Calculated properties

Ru (ruthenium metal) (space group P6$_3$/mmc), In randomly substituted for Ru, c = 12.0/100 per lattice site
functional: DFT (PBEsol)
rms displacement u$_{rms}$ of atoms from their lattice sites: 0.10 angstrom
largest eigenvalue of the strain tensor relative to the volume-matched perfect crystal, in any cell, accurate to within 2 points: 0.8 %

YAl (space group Cmcm), randomly placed Y vacancies, 6.2 per 100 lattice sites, or 12% of the Y sites
functional: DFT (PBEsol)
remark: even the perfect host changes shape in PBEsol, so it may not keep this structure; the lattice partly rebuilt itself on relaxing; a cell changed shape, which a film might not allow
rms displacement u$_{rms}$ of atoms from their lattice sites: 0.66 angstrom
largest eigenvalue of the strain tensor relative to the volume-matched perfect crystal, in any cell, accurate to within 2 points: 14.4 %

CuAl$_2$ (copper dialuminide) (space group I4/mcm), S randomly substituted for Al, c = 2.9/100 per lattice site, or 4% relative to Al sites only
functional: DFT (PBEsol)
remark: many defects may have changed form on relaxing
rms displacement u$_{rms}$ of atoms from their lattice sites: 0.13 angstrom
largest eigenvalue of the strain tensor relative to the volume-matched perfect crystal, in any cell, accurate to within 2 points: 0.6 %